gaseous arsenic trichloride (AsCl3), Cl atom (bonded to As; one of 3 alike), isolated molecule by r²SCAN+rVV10 => d(Cl–As) 2.18 Å